{"compound": "monoclinic hafnium dioxide", "system": "S substituting for O neighboring Ca substituting for Hf, ground-state configuration in each charge state", "method": "DFT-r2SCAN", "remark": "not checked against measurements", "minimum principal component of the elastic dipole tensor for q = 0 (positive = expansive) [eV]": 13.8, "intermediate eigenvalue of the elastic dipole tensor in charge state 0 (positive for lattice expansion) [eV]": 18.7, "P_1 in the 0 charge state (elastic dipole principal values ordered P_1 ≥ P_2 ≥ P_3, positive for dilatation of the crystal) [eV]": 31.5}
{"compound": "amorphous SiO2 bearing 4.1 OH groups per square nanometer", "system": "O atom (in C12H28HfO4; bonded to C and Hf; O-C 1.41 Å, O-Hf 1.93 Å; one of 2 alike) of reacted Hf(OiPr)4 (split into C9H21HfO3 (on O) and C3H7O (on Si)), areal coverage of 0.34 per square nanometer", "method": "PBEsol ΔSCF on r²SCAN+rVV10 geometries", "remark": "not checked against measurements; one small patch, and a learned potential made the glass; the surface is metastable, as it has a lower form; other products may be lower", "core-level O 1s binding-energy shift (relative to O bonded to C and Hf in gaseous Hf(OiPr)4) [eV]": -0.16}